First-principles data

Task: estimate the BEEF-vdW result for cubic Hf<sub>4</sub>NiPd<sub>7</sub>Sn<sub>4</sub> [P-43m, cubic] (remark: doubtful: the cell and its end members may not have kept one structure).
Answer: ΔH<sub>mix</sub> relative to HfPd<sub>2</sub>Sn (Fm-3m) and HfNi<sub>2</sub>Sn (Fm-3m) 8.990 meV atom⁻¹